* Al3Ti (space group I4/mmm), (100) surface, axes: 3.8 × 3.8 × 8.6 Å: rev-vdW-DF2 (remark: not checked against measurements) surface energy 1.95 J/m2
* Ta((CH3)3CN)(CH3NCH2)(N(CH3)2)2 adsorbed on N-terminated ε-TaN(10-11): rev-vdW-DF2 longest C-C bond length within the adsorbate 1.55 Å
* gas-phase dissociation EtPO3H2⁺ → CH3CH2P(O)OH⁺ + OH, parent molecule: ethylphosphonic acid: ωB97M-V//ωB97X-D3(BJ) (remark: not checked against measurements) dissociation energy at 0 K 2.38 eV
* RuH(PF<sub>3</sub>)<sub>3</sub>* → RuH(PF<sub>3</sub>)<sub>2</sub>* + PF<sub>3</sub>* on Ru(0001): harmonic transition-state theory on optB88-vdW//rev-vdW-DF2 (remark: the same calculation in rev-vdW-DF2 missed its lab check on barriers; an earlier saddle may be higher) log10 of the forward rate constant in s⁻¹ (200 °C) 8.0, log10 of the forward rate constant in s⁻¹ (300 °C) 8.8, log10 of the forward rate constant in s⁻¹ (400 °C) 9.3
* Ga<sub>2</sub>O<sub>3</sub> (amorphous), O atom (bonded to 3 Ga; 3.35 Å from the defect) at an O vacancy holding two H (charge +2; as one H on metal and a hydroxyl; the missing O was bonded to 3 Ga; nearest metals Ga at 1.8 Å, Ga at 1.9 Å, Ga at 2.4 Å, Ga at 3.1 Å and Ga at 3.5 Å): LAK on r²SCAN geometries (remark: such values missed their lab check; a learned potential made the glass) quadrupole coupling C_Q of ¹⁷O 5.76 MHz
* c-boron monoarsenide, carbon substituting for boron (C<sub>B</sub>), neutral charge state with 1 unpaired electron: PBEsol (partly with r²SCAN force constants) + T-matrix and Boltzmann transport (remark: the same calculation in r2SCAN missed its lab check; leaves out scattering by the defect's spin or reorientation; rough, as its electronic state depends on the k-points; sensitive to a small gap between the defect's levels) threshold defect concentration (lowering the lattice thermal conductivity at 300 K by 10%) 1.6e+18 cm⁻³, threshold defect concentration (lowering the lattice thermal conductivity at 300 K by 50%) 1.7e+19 cm⁻³
* gaseous ReO(NH2), name: amidooxorhenium: ωB97X-D3(BJ) zero-point energy 0.749 eV, lowest harmonic wavenumber 191 cm-1, highest harmonic wavenumber 3676 cm-1
* wurtzite ZnO with Mg on 50% of the cation sites, (0001) film at +1% biaxial strain, one quasi-random Zn24Mg24O48 cell, uniform polarization reversal through the layered hexagonal structure: r²SCAN+rVV10 spontaneous polarization (half the charge switched along c) 75.7 μC/cm², mean travel of the anions relative to the cations 1.100 Å, effective charge of an anion over its travel -2.03 e
* neutral O atom interacting with a neutral Sn atom in vacuum, unrestricted formalism, lowest electronic state obtained: scalar-relativistic r²SCAN expectation value of S² (1.1 Å apart) 0.00, expectation value of S² (1.2 Å apart) 0.00, expectation value of S² (1.3 Å apart) 0.00, expectation value of S² (1.4 Å apart) 0.00, expectation value of S² (1.5 Å apart) 0.00, expectation value of S² (1.6 Å apart) 0.00
* interstitial O in amorphous InGaZnO4, at a site where it rests at charge 0 as a peroxide ion, with O bonded to Ga at 2.04 Å, Zn at 2.16 Å, In at 2.27 Å, and O bonded to Ga at 2.06 Å, Ga at 2.15 Å, In at 2.42 Å: HSE06 (relaxed in HSE06) (remark: a learned potential made the glass; not checked against measurements, and a related check on crystals missed; one site in one model) transition level below conduction band (0/-1) 0.55 eV, transition level below conduction band (-1/-2) 1.09 eV, transition level above valence band (0/-2) 1.82 eV, transition level above valence band (0/-1) 2.09 eV, transition level above valence band (-1/-2) 1.55 eV
* monoclinic HfO2 (space group P21/c), Lu on Hf's site, net spin 2 μB at charge +1 and 1 μB at charge 0: HSE06 hybrid DFT (remark: the same atoms are lower as another defect; the host also self-traps holes; from an extrapolated curve; such barriers missed their lab check, and real ones can be far lower) classical capture barrier from the configuration-coordinate curves (hole capture at charge 0) 0.13 eV, Marcus capture barrier (hole capture at charge 0) 0.13 eV
* Zn(OH)(H<sub>2</sub>O)<sub>2</sub>-OGa(OH)<sub>2</sub>(H<sub>2</sub>O)(aq), before any attack on the bond shown by the dash, its lowest tautomer has a proton moved: ωB97M-V/SMD//B3LYP-D4 Zn-O Wiberg bond order (bond to the leaving group) 0.14, intrinsic atomic orbital charge on the central Zn 1.56 e, intrinsic atomic orbital charge on the leaving O -0.97 e, HOMO energy -10.347 eV, LUMO energy (may be a diffuse state) 0.293 eV
* gaseous SbO2F, name: fluorodioxoantimony: ωB97M-V//ωB97X-D3(BJ) (remark: not checked against measurements; spin-contaminated) anion vertical detachment energy 4.19 eV
* RhI_ad → Rh_ad + I_ad on RhSi(011) (MnP-type, Si-terminated, axes b < a < c): harmonic transition-state theory on rev-vdW-DF2 (remark: this method missed its lab check on barriers) log10 of the forward rate constant in s⁻¹ (200 °C) 6.6, log10 of the forward rate constant in s⁻¹ (300 °C) 7.6, log10 of the forward rate constant in s⁻¹ (400 °C) 8.3, log10 of the backward rate constant in s⁻¹ (300 °C, per site at unit coverages) 12.6
* alpha-trisilicon tetranitride, tantalum in an interstitial position (Ta<sub>i</sub>): HSE06 hybrid DFT (remark: a lower state may be missing; a further charge may be stable; this method missed its lab check) highest stable charge 3 e
* gas-phase reaction ZnF2 + H2S → ZnF(SH) + HF: PBE0-D3(BJ) (remark: not checked against measurements; the reactants first form a complex; the barrier from the reactants' complex may be much higher) activation enthalpy at 298 K (one step, from separated reactants) -24.3 kJ/mol, activation entropy at 298 K and 1 bar (one step, from separated reactants) -124 J/(mol K)
* solid Sn(C7H5O2)(Me)3 (C7H5O2 has SMILES O=c1cccccc1[O-]), molecular crystal, space group P21/c, Z = 4 in the primitive cell: PBE0-D4//rev-vdW-DF2 (remark: the same calculation in rev-vdW-DF2 missed its lab check on differences between like compounds) static sublimation energy (no vibrations) 96.4 kJ/mol, sublimation enthalpy at 298 K (estimated as the static energy minus 2RT) 91.4 kJ/mol, D4 dispersion part of the static sublimation energy 102.9 kJ/mol
* bare Co(0001) surface, reaction MoCl5 → MoCl4* + Cl* at a full inhibitor layer of 3-hexyne (bound by hexyne → C6H9* + ½ H2; 3.4 per nm²), in-plane cell area 1.47 nm²: rev-vdW-DF2//r²SCAN+rVV10 (remark: not checked against measurements; a product has no bond to the surface, and might desorb) reaction energy (from the separated reactants to the adsorbed products) -1.41 eV
* O<sub>2</sub> interstitial in amorphous In-Ga oxide with a cation ratio of In:Ga = 1:2, adjacent to a void, where the 0 charge state is a spin-triplet O<sub>2</sub> molecule with one O coordinated to Ga at 2.26 Å and the other to no cation: DD-PBE0 (remark: a learned potential made the glass; not checked against measurements, and a related check on crystals missed; one site in one model) effective correlation energy U 0.83 eV
* α-cristobalite SiO<sub>2</sub>(101) surface with 4.9 single silanol groups per nm², C atom (in C4H12N2Si; bonded to 3 H and N; one of 3 alike) of the adsorbed product of the step O-SiH(NMe2)2* + H → O-SiH(NMe2)(NMeCH2)* + H2 (earlier: SiH(NMe2)3 binds at O-H and loses NMe2 as HNMe2), coverage = 0.61/nm2: r²SCAN ΔSCF on r²SCAN+rVV10 geometries (remark: not checked against measurements; the product may have lower forms) core-level C 1s binding-energy shift (relative to C bonded to 3 H and N in gaseous SiH(NMe2)3) 0.14 eV, initial-state part of the C 1s shift (relative to C bonded to 3 H and N in gaseous SiH(NMe2)3) 0.67 eV, final-state (screening) part of the C 1s shift (relative to C bonded to 3 H and N in gaseous SiH(NMe2)3) -0.53 eV
* bulk ScF3 (space group Pm-3m), etch reaction ScF3(s) + TMEDA(g) → ScF3(TMEDA)(g) (TMEDA = tetramethylethylenediamine): rev-vdW-DF2//r²SCAN+rVV10 (remark: only r2SCAN+rVV10 has a lab check's verdict) overall reaction energy per atom removed 1.11 eV
* Cu (space group Fm-3m), C trapped at a vacancy: r²SCAN+rVV10 on rescaled r²SCAN geometries (remark: not checked against measurements) log10 of the vacancies per host atom needed to trap half of the C (100 °C) -4.1, log10 of the vacancies per host atom needed to trap half of the C (400 °C) -2.8, log10 of the vacancies per host atom needed to trap half of the C (800 °C) -2.2
* 2H-stacked MoS<sub>2</sub> (P63/mmc) in which niobium substitutes for 2% of the molybdenum atoms (impurity density 3.7×10²⁰ cm⁻³), neutral dopants periodically arranged in the layered bulk, cell fixed to the undoped r2SCAN+rVV10 one, spin-orbit interaction omitted: TASK on r²SCAN+rVV10 geometries (remark: not checked against measurements) number of free holes per dopant 1
* dissociation of adsorbed NH<sub>3</sub> into adsorbed NH<sub>2</sub> and H on N(CH<sub>3</sub>)<sub>2</sub>-precovered Mo(110) (2.7 N(CH<sub>3</sub>)<sub>2</sub> per nm²), slab cell with a surface area of 1.12 nm²: optB88-vdW//rev-vdW-DF2 (remark: not checked against measurements) reaction energy (each species adsorbed separately) -1.08 eV
* HNMe2 adsorbed on hydroxylated anatase TiO2(001), with 4.7 terminal OH per nm², coverage 0.78 × 10¹⁴ cm⁻², molecular state: r²SCAN+rVV10 (remark: the real surface's reconstruction is left out; at best metastable, as a reacted form is lower in r2SCAN+rVV10) shortest bond from adsorbate N to surface Ti 2.26 Å, largest change in C-N bond length on adsorption 0.023 Å
* 4H-SiC (space group P63mc), interstitial C next to interstitial N, 4H polytype, charge -1, C1 symmetry, atom: the defect's N, with 1 C and 2 Si as neighbours: r2SCAN meta-GGA on-site force constant (stiffest axis, with all other atoms held) 68.9 eV/Å², on-site force constant (middle axis, with all other atoms held) 30.8 eV/Å², on-site force constant (softest axis, with all other atoms held) 6.46 eV/Å²
* gas-phase reaction Al(N(CH3)2)2Cl → Al(N(CH3)2)Cl + N(CH3)2: ωB97M-V//PBE0-D3(BJ) (remark: not checked against measurements) reaction enthalpy at 298 K 388.4 kJ/mol
* gas-phase reaction of CuCl with HI giving the oxidative-addition product CuHClI: transition-state theory with Eckart tunneling on PBE0-D3(BJ)//ωB97X-D3(BJ) (remark: the same calculation in ωB97M-V missed its lab check on rates; needs a change of spin, so may be far slower; may be far slower at low pressure; a path in another spin may be far faster) log10 of the rate constant in cm³ molecule⁻¹ s⁻¹ (100 °C, triplet path, high-pressure limit) -38.9, log10 of the rate constant in cm³ molecule⁻¹ s⁻¹ (200 °C, triplet path, high-pressure limit) -33.0, log10 of the rate constant in cm³ molecule⁻¹ s⁻¹ (300 °C, triplet path, high-pressure limit) -29.1, log10 of the rate constant in cm³ molecule⁻¹ s⁻¹ (400 °C, triplet path, high-pressure limit) -26.4
* the reaction SiCl2N(CH3)2* → N(CH3)2* + SiCl2* on Si-terminated ZrSi2(021) (axes c < a < b): harmonic transition-state theory on RPBE//rev-vdW-DF2 log10 of the forward rate constant in s⁻¹ (200 °C) 5.1, log10 of the forward rate constant in s⁻¹ (300 °C) 6.4, log10 of the forward rate constant in s⁻¹ (400 °C) 7.3, log10 of the backward rate constant in s⁻¹ (300 °C, per site at unit coverages) 3.2
* t-phase Hf<sub>0.5</sub>Zr<sub>0.5</sub>O<sub>2</sub> (P42/nmc) with 6.25% La (cation-site basis) and 1.56% compensating O vacancies (O-site basis), ε<sub>xx</sub> = ε<sub>yy</sub> = -3% referred to the polar phase's (111) plane, this phase's own lowest-energy orientation, one SQS realization, Hf<sub>15</sub>Zr<sub>15</sub>La<sub>2</sub>O<sub>63</sub>: r²SCAN+rVV10 (remark: the tetragonal cell is distorted, and is tetragonal only on average) mean Born effective charge of La 4.27 e, mean Born effective charge of Hf 5.09 e, mean Born effective charge of Zr 5.20 e, mean Born effective charge of O -2.59 e
* SiH<sub>2</sub>Br<sub>2</sub> on hydroxylated α-Al<sub>2</sub>O<sub>3</sub>(0001) with 15.3 bridging OH per nm², coverage 0.73 × 10¹⁴ cm⁻², molecular state: r²SCAN+rVV10 net Bader charge on the adsorbate 0.05 e, vacuum level shift on adsorption 1.34 eV
* tetragonal CuAl<sub>2</sub> (copper dialuminide) (space group I4/mcm, no. 140), pair of Ti atoms, each substituting for Al,, θ phase structure, 96-site supercell, 2.72 Å apart, on lattice sites 2.69 Å apart, sharing no host neighbours: r2SCAN meta-GGA change in the relaxation volume on pairing 0.4 Å³, largest displacement of a host atom 0.09 Å, Bader charge of Ti 1.09 e, shortest Ti-Cu distance 2.62 Å, displacement of Ti off the lattice site 0.01 Å